rev-vdW-DF2 predicts that a two-dimensional structure of MnS2 [R-3m, rhombohedral] (1 layer thick) has a cleavage energy Ecl of 0.35 J/m2.